ordered Cd0.75Zn0.25Te (Pmc2_1, orthorhombic), neutral Te vacancy (site 1 of 4), cell size N_atoms = 32 by HSE06 → calculated widest gap near the Fermi level 1.391 eV, calculated gap between filled and empty levels 1.391 eV
anticotunnite Li2O, substitutional Ag impurity at the Li site (3-fold site), site fraction 1/32 by DD-r²SCANH → calculated widest gap near the Fermi level 7.476 eV, calculated gap between filled and empty levels 7.476 eV [experiment: undoped Li2O (Fm-3m): band gap = 8.0 eV (single crystal)]